Computed values

When Hf₀.₅Zr₀.₅O₂ in the tetragonal P42/nmc structure with Al replacing 12.5% of the cations, charge-balanced by vacancies on 3.12% of the O sites (film constrained in plane to the (001) net of the polar phase, biaxially strained by +2%, own lowest-energy orientation, alloy modeled by one Hf₁₄Zr₁₄Al₄O₆₂ SQS) is calculated with r2SCAN+rVV10 (remark: the tetragonal cell is distorted, and is tetragonal only on average), the density is 7.455 g/cm³ and the effective polar phonon frequency is 272 cm-1.
When randomly distributed substitutional Si on V sites in vanadium disilicide [P6₂22] (concentration 17% on the vanadium sublattice, 5.8 per 100 sites overall) is calculated with DFT-PBEsol, the density is 4.49 g/cm³ and the volume change from the perfect crystal with as many sites (uncertain by 0.5 points or more) is 1.9 %.